First-principles data

CuCoF5 (space group Immm) / r2SCAN+U / nearest-neighbour Co–F distance: 1.77 Å / nearest-neighbour Cu–F distance: 1.79 Å
Ba4Ir3TaO12 (space group R-3m) / r²SCAN / modulus of rigidity: 55.8 GPa / Young's modulus: 149 GPa / Poisson ratio: 0.33 / crystallographic density Dx: 9.01 g cm⁻³ / hydrostatic bulk modulus: 146 GPa / A^U: 0.57